Simulation summary

Task: estimate the r2SCAN+rVV10 result for the reaction MoO2Cl2 → MoO2Cl* + Cl* at a full inhibitor layer of butanethiol (bound by BuSH + OH* → C4H9S* + H2O; 3.8 per nm²), less one molecule per cell, on HfO₂(1̄11) (monoclinic, hydroxylated, terminal OH 2.3/nm², bridging OH 2.3/nm²) (surface cell area 1.31 nm²) (remark: not checked against measurements; in the adsorbed product the ligand only bridges to the surface).
Answer: reaction energy (from the separated reactants to the adsorbed products) -1.90 eV